Simulation summary

## La2PO2 [No. 139]
PET-OMat-S (machine-learned potential) results
shear modulus (Hill average): 22.76 GPa
Young's modulus (Hill average): 61.08 GPa
elastic constant C11: 104.2 GPa
elastic constant C12: 75.74 GPa
elastic constant C13: 32.86 GPa
elastic constant C33: 97.95 GPa

## hexagonal niobium disilicide
LDA results
density of states within about 0.2 eV of the Fermi level: 0.381 states/eV per atom

## Sc2Cu6Ge [C2/m]
MACE-MPA-0 (machine-learned potential) results
volume: 14.8 Å³ per atom

## Ca2AuO2Cl [No. 166], under biaxial strain of +1% in the (0001) plane
MS0 results
remark: doubtful
hole mass (harmonic mean over directions): 7.427 m_e

## SrCF [No. 12]
SCAN+rVV10 results
electron effective mass: 0.86 electron masses

## ZrNi2Ge [P63/mmc]
r2SCAN results
volume: 14.2 Å³ per atom

## Y2Ag2MgGa2 [No. 1], ordered Cm structure
PBEsol results
volume: 20.3 Å³ per atom

## WNi7 [Fm-3m]
PET-OMat-S (machine-learned potential) results
formation energy: 0.01 eV per atom

## In8As7Sb [No. 115], under biaxial strain of +3.6% in the (001) plane
PBEsol results
mean in-plane stress, positive in tension: 2.207 GPa

## Nb2Mo5 [No. 12]
HSE06 results
calculated band gap: 0.00 eV

## Li2CdPbO4 [No. 65]
MS0 results
remark: doubtful: it includes the strain energy of another functional's geometry
energy relative to the P2/m order: 6.931 meV/atom

## Ti3Sn [No. 221]
LDA results
remark: doubtful
mean Fermi velocity: 1.960 10⁵ m/s

## LaSnSbO6 [No. 162]
r2SCAN results
formation energy: -2.37 eV per atom

## C6H8Br2N2Ni [No. 13]
r2SCAN+rVV10 results
mean distance from the Br site to its 3 nearest neighbours: 2.440 Å

## Cu2MnSn [No. 225], parallel spin alignment
PBEsol results
largest spin moment on one atom: 3.571 μB
density of states within about 0.4 eV of the Fermi level: 0.383 states/eV per atom
spin polarisation near the Fermi level: -32.26 %
expt.: Cu2MnSn (Heusler, Fm-3m): ordered moment 4.1 μB (for Mn)

## BaCaSn2O6 [No. 155]
SevenNet-l3i5 (machine-learned potential) results
volume: 13.9 Å³ per atom

## ZrMoSi [No. 62], (001)-plane biaxial strain: +1.5%, cell clamped out of plane
vdW-DF3-opt1 results
density of states within about 0.4 eV of the Fermi level: 0.499 states/eV per atom

## Ca2LaPt2PdGa3 [No. 38], external pressure of 9 GPa
r2SCAN results
volume: 18.8 Å³ per atom

## Sc5PdZn4 [P4/mmm]
r2SCAN+SOC results
remark: doubtful: it includes the strain energy of another functional's geometry
formation energy: -0.53 eV per atom

## C4H12Si [No. 62], external pressure of 6 GPa
r2SCAN+D3(BJ) results
volume: 6.8 Å³ per atom

## calcium metagermanate wollastonite [No. 2], under biaxial strain of +2.4% in the (001) plane
PBEsol results
electron effective mass: 0.44 electron masses

## monoclinic silver carbonate, +1% uniaxial deformation along [001]
PBEsol results
remark: doubtful: it relaxed to a cell whose proportions differ from the given one's by over 8%
calculated smallest direct gap: 1.174 eV

## GaMnIr2 [No. 123], parallel spin alignment
OFR2 results
magnetic moment: 1.00 μB per atom

## GaAl2Sb3 [P3m1], P3m1 order with 33% unlike pairs
r2SCAN results
formation energy: -0.23 eV per atom

## LaRuC2 [No. 63], +1.5% shear, axes [001] and [100]
r2SCAN results
calculated band gap: 0.00 eV

## BaSrRhSi [No. 160]
r2SCAN results
volume: 33.7 Å³ per atom

## SnTe2 (tin ditelluride) [No. 14]
r2SCAN+D3(BJ) results
calculated smallest direct gap: 0.779 eV

## RuCo2NiAl2 [No. 156], external pressure of 7.5 GPa
r2SCAN+SOC results
density of states within about 0.2 eV of the Fermi level: 0.552 states/eV per atom
largest spin moment on one atom: 1.134 μB
largest orbital moment on one atom, in size: 0.056 μB

## LaAuZn2Si [No. 44], +2.4% uniaxial deformation along [100]
SCAN results
calculated band gap: 0.00 eV

## WCo3Ni4 [No. 139]
OFR2 results
magnetic moment: 0.61 μB per atom

## MgCdTe2 [No. 38], [010] axis strained by +3%, remaining dimensions unchanged
SOGGA results
calculated smallest direct gap: 1.389 eV

## TiMo2Si3Ge3 [No. 5], +1.2% uniaxial deformation along [010]
PBEsol results
volume: 14.3 Å³ per atom